PtBe2Se3 (#164) / r²SCAN / formation energy -0.5 eV atom⁻¹
ZrTe5 (Cmcm) / r2SCAN+rVV10 / crystal density 5.95 g cm⁻³ / signed distance to the hull of all other phases (positive above) -19 meV/atom / atomisation energy per atom 3.66 eV atom⁻¹ / DOS at EF 0.03 per eV per atom; vs experimental value: density = 6.079 g/cm³ (298 K, pycnometry)
ZrNb6Zn (P4mm) / r²SCAN / formation energy 0.0 eV atom⁻¹
tetragonal copper(I) iodide / r2SCAN+rVV10 / crystal density 6.06 g cm⁻³ / signed distance to the hull of all other phases (positive above) 27 meV/atom / atomisation energy per atom 2.96 eV atom⁻¹; vs experimental value: CuI (F-43m): density = 5.63 g/cm³ (298 K), cohesive energy = 123 kcal/mol
CdCuTeI (#156) / HSE / average volume per atom 33 Å³/atom
ordered HgBr0.5Cl0.5 (#62) / r²SCAN / ω_max(Γ) without LO-TO splitting 273 cm⁻¹
GaY2TlS4 (#166) / DD-r2SCANH with spin-orbit coupling / calculated energy gap 2.0 eV
LuLiO2 (#141) / r²SCAN / calculated minimum vertical gap between the valence and conduction bands 4.62 eV
W2O5Cl2 (#12) / r2SCAN+D4 with independent particles and HSE06's gap / polarization-dependent absorption edge shift 1.02 eV
Zr2MnLi4Br12 (#162) / a learned potential, Reuss's bound at 300 K, on a structure that the potential relaxed and DFT didn't / MLIP-predicted bulk modulus (Reuss average) at 300 K 23.1 GPa
CaNbO3(OH) (Pc) / r²SCAN (remark: without LO-TO splitting) / highest-frequency Γ mode without LO–TO splitting 3386 cm⁻¹
Ta2CrRu (Fm-3m) / GGA-PBEsol / ρ(300 K) 9 uOhm cm